Within r2SCAN+rVV10//rev-vdW-DF2, Al/Rh-terminated RhAl(110) with adsorbed AlHI₂ (remark: the same calculation in rev-vdW-DF2 missed its lab check; a bond is so stretched that an adsorbate may be little more than its pieces; some starts fell apart, so it may be short-lived) is found to have an adsorption energy (negative if bound) of -3.45 eV and a formation energy (against Al(s), HI(g) and H2(g)) of -4.90 eV.
Within HSE06 on r2SCAN geometries, a Ga atom (bonded to 6 O; 3.53 Å from the defect) at interstitial H (charge -1; as H on metal; nearest metals Zn at 1.7 Å, Ga at 1.8 Å, In at 2.6 Å, Ga at 3.2 Å and Zn at 3.2 Å) in a-InGaZnO (In:Ga:Zn = 3:1:2) (remark: such values missed their lab check; a learned potential made the glass; usually not the lowest form at this charge; the sign means little, as η is near 1) is found to have a quadrupole coupling C_Q of ⁷¹Ga of 7.3 MHz.
wurtzite-structure AlN containing 8.33 at.% calcium and 8.33 at.% silicon relative to total cations (film orientation (0001), 0% biaxial strain, single quasi-random Al₄₀Ca₄Si₄N₄₈ supercell, mono-domain) was studied in PBEsol (remark: the same calculation in r2SCAN+rVV10 missed its lab check), where its piezoelectric constant d33,f of a clamped film (along its normal) equals 5.18 pm/V.
Within r2SCAN ΔSCF on r2SCAN+rVV10 geometries, an F atom (bonded to Si of the surface; one of 2 alike) of reacted XeF2 (split into Xe (with no bond to the surface) and 2 × F (on Si)) on fully H-covered Si(110) (one terminal H per top Si) (coverage 0.80 × 10¹⁴ cm⁻²) (remark: its lab check passed, but had no case like this; other products may be lower) is found to have a core-level F 1s binding energy (from the vacuum level of the adsorbate-free surface, calibrated to one measured line) of 690.07 eV.
Within optB88-vdW//rev-vdW-DF2, BHF₂ adsorbed on the Mo(321) surface (remark: the same calculation in rev-vdW-DF2 missed its lab check) is found to have an adsorption energy (negative if bound) of -1.15 eV and a formation energy (against HF(g), BH3(g) and H2(g)) of -4.16 eV.
The reaction In* + Hdmae(g) → In(dmae)* + H* (on O) (dmae = 2-dimethylaminoethoxide) at a top In atom (originally bonded to 5 O) on clean bixbyite In₂O₃(111) (1.78 nm² surface cell) was studied in r2SCAN+rVV10 (remark: not checked against measurements), where its reaction energy of the ligand's uptake equals -2.48 eV.
The band of the antisymmetric C-H stretch of CH3 bonded to C (6 modes per cell) at the reacting site after the step AsH2C(CH3)3(g) → AsHC(CH3)3* + H* (at two bonded surface atoms (bare Al and bare As)) on clean AlAs(110) (cell area 1.4 nm²) was studied in r2SCAN+rVV10 (remark: the product may have lower forms), where its harmonic wavenumber of the band's lowest mode equals 3036 cm-1, its harmonic wavenumber of the band's highest mode equals 3090 cm-1, its harmonic wavenumber (as seen by a field normal to the surface) equals 3053 cm-1 and its harmonic wavenumber (as seen by a field parallel to the surface) equals 3071 cm-1.
Within harmonic transition-state theory on r2SCAN+rVV10//rev-vdW-DF2, the reaction CH3CH2CH2CH* → CH3CH2CH2C* + H* on Rh(111) (remark: the same calculation in rev-vdW-DF2 missed its lab check on barriers; the slab's lower magnetic state isn't used) is found to have a log10 of the forward rate constant in s⁻¹ (200 °C) of 13.0, a log10 of the forward rate constant in s⁻¹ (300 °C) of 13.1, a log10 of the forward rate constant in s⁻¹ (400 °C) of 13.1 and a log10 of the backward rate constant in s⁻¹ (300 °C, per site at unit coverages) of 5.2.
A N_{O}-Hᵢ pair in m-HfO₂ (charge +2, at a 3-fold site of O, C1 symmetry, local vibrational mode: the 2nd highest of 3, a bend or wag of H across its bond to N) was studied in RPBE at r2SCAN's lattice, where its harmonic wavenumber equals 1419 cm-1.
An In atom (bonded to 6 O; 3.45 Å from the defect) at an O vacancy holding one H (charge -1; as H on metal; the missing O was bonded to 1 In, 1 Ga and 2 Zn; nearest metals In at 1.8 Å, Zn at 2.0 Å, Zn at 2.3 Å, Ga at 2.7 Å and Ga at 3.5 Å) in amorphous In-Ga-Zn oxide (In:Ga:Zn = 2:1:1) was studied in LAK on r2SCAN geometries (remark: such values missed their lab check, which had only other elements; a learned potential made the glass; it may ionize in a larger cell; metals trap two of the electrons, and in HSE06 such forms are almost never as stable as charge +1), where its quadrupole coupling C_Q of ¹¹⁵In equals -138 MHz.
B-site Al substitutional in a freestanding hexagonal BN sheet was studied in HSE06 (remark: such values missed their lab check), where its transition level above valence band (0/-1) equals 4.69 eV and its transition level relative to the vacuum level (0/-1) equals -1.88 eV.
gaseous borazine was studied in ωB97M-V without VV10//ωB97X-D3(BJ), where its dipole moment equals 0.00 D and its mean static electronic polarizability equals 9.21 Å³.
P_{Ga} in ZB GaAs (charge state 0, 1×10²⁰ defects per cm³) was studied in r2SCAN + T-matrix and Boltzmann transport (remark: this method missed its lab check), where its lattice thermal conductivity at 200 K equals 21.0 W/(m K), its lattice thermal conductivity at 400 K equals 13.2 W/(m K) and its lattice thermal conductivity at 600 K equals 9.69 W/(m K).
the aqueous cleavage of the Si-O bond of SiF3-OSi(OH)2F (a cluster model of SiO2) by F⁻ (3 further explicit waters, etchant at 1 mol/L, associative path) was studied in LC-ωPBE-D3(BJ)/SMD//B3LYP-D4 (remark: this method missed its lab check), where its Gibbs energy barrier at 25 °C (largest rise from the reactants or any minimum reached first) equals 43.5 kJ/mol and its log10 of the Eyring rate per bond in s⁻¹ (25 °C, 1 mol/L of etchant) equals 5.2.
An O atom (bonded to 1 In, 1 Ga and 2 Zn; 2.70 Å from the defect) at an O vacancy holding one H (charge -1; as H on metal; the missing O was bonded to 2 In, 1 Ga and 1 Zn; nearest metals Zn at 1.6 Å, In at 2.0 Å, In at 2.7 Å, Ga at 3.3 Å and Zn at 3.4 Å) in low-density a-InGaZnO₄ model with ρ = 5.53 g·cm⁻³ was studied in r2SCAN (remark: not checked against measurements; a learned potential made the glass; metals trap two of the electrons, and in HSE06 such forms are almost never as stable as charge +1; includes a lasting rearrangement of the glass; without the cell's charged background, about 0.2 eV higher per unit of positive charge; with the core hole its sign may differ), where its initial-state O 1s binding-energy shift (relative to its element's mean in the defect-free film) equals 0.16 eV and its initial-state O 1s binding-energy shift (relative to the same atom without the defect) equals -0.05 eV.
Within B3LYP-D4/C-PCM, the intermediate in the aqueous cleavage of the Si-H bond of Si(OSiH3)2(SiH3)-H (a cluster model of silicon's native oxide) by OH⁻ (3 further explicit waters, etchant at 1 mol/L, associative path; at this point: adduct) is found to have a Si-H distance (bond to the leaving group) of 1.500 Å.
the gas-phase ion-pair formation e⁻ + IrBr(CO) → Ir(CO)⁺ + Br⁻ + e⁻ was studied in ωB97M-V//ωB97X-D3(BJ) (remark: not checked against measurements), where its thermochemical threshold energy at 0 K equals 8.07 eV.
Within HSE06, Cd substituting for W in free-standing monolayer 2H-WSe₂ (remark: such sites, shapes and spins missed their lab check) is found to have a net spin moment (charge +1) of 1 μB, a distance from the Cd atom to its nearest neighbour, Se (charge +1) of 2.72 Å, a Bader charge of the Cd atom (charge +1) of 0.79 e, a distance from the Cd atom to its nearest neighbour, Se (charge 0) of 2.72 Å, a Bader charge of the Cd atom (charge 0) of 0.80 e and a distance from the Cd atom to its nearest neighbour, Se (charge -1) of 2.71 Å.
The initial uptake of (2,4-dimethylpentadienyl)(ethylcyclopentadienyl)ruthenium with no inhibitor on bare Cu(111) versus methylated amorphous SiO₂ (SiOCH model) with 2.8 Si-CH₃ per nm² and 1.4 OH per nm² (under 10 Pa of precursor) was studied in transition-state theory on r2SCAN+rVV10 (no better than guessing on published processes) (remark: this method missed its lab check on sticking probabilities; first steps on ideal surfaces, not a film's selectivity; one patch of a glass that a learned potential made; the limits are for a further step that takes 1 s or no time; the slab may have a lower form; this approach missed its lab check on selectivity; uptake on Cu(111) may be too high; uptake on SiOCH may be too low), where its lower limit of log10 of the uptake rate on Cu(111) over that on SiOCH (150 °C) equals 8.6 and its upper limit of log10 of the uptake rate on Cu(111) over that on SiOCH (150 °C) equals 10.1.
Within ωB97M-V//ωB97X-D3(BJ), the gas-phase dissociation InCpCl2 → InCl2 + Cp (remark: not checked against measurements) is found to have a bond dissociation energy at 0 K of 2.19 eV.
Within binary-encounter-Bethe (BEB) theory on Hartree-Fock orbitals with an ωB97M-V threshold, gaseous In(MeCp) (name: (methylcyclopentadienyl)indium) (remark: not checked against measurements) is found to have an electron-impact ionization rate coefficient (Maxwellian electrons, kT = 2 eV) of 1.3e-15 m³/s, an electron-impact ionization rate coefficient (Maxwellian electrons, kT = 3 eV) of 7.1e-15 m³/s, an electron-impact ionization rate coefficient (Maxwellian electrons, kT = 5 eV) of 3.4e-14 m³/s and an electron-impact ionization rate coefficient (Maxwellian electrons, kT = 10 eV) of 1.4e-13 m³/s.
Within scalar-relativistic r2SCAN, an isolated pair of neutral Fe atoms (lowest electronic state found, the interaction energy over the bare nuclei's repulsion) (remark: not checked against measurements) is found to have a screening function (2 Å apart) of -0.000328.
the reaction SiIN(CH3)2* → N(CH3)2* + SiI* on Si-terminated hexagonal MoSi2(10-11) was studied in RPBE//rev-vdW-DF2 (remark: not checked against measurements), where its reaction energy (each species adsorbed separately) equals -0.28 eV.
An O_{C}-V_{C} pair in 4H-SiC (4H polytype, charge -1, spin 1/2, on the hexagonal site of C and the quasi-cubic site of C, about Cs symmetry, nucleus: O with 3 Si at 1.81 to 1.85 Å, part of the defect, 2.83 Å from the atom with the most spin) was studied in HSE06, where its isotropic ¹⁷O hyperfine coupling a equals -72.9 MHz, its axial ¹⁷O hyperfine coupling b (A∥ = a + 2b) equals -1.49 MHz, its quadrupole coupling eQVzz/h of ¹⁷O equals 6.76 MHz, its field-gradient asymmetry η equals 0.06, its net spin on the atom (in its Voronoi cell) equals 0.031 electrons and its net s spin on the atom (in its PAW sphere) equals 0.007 electrons.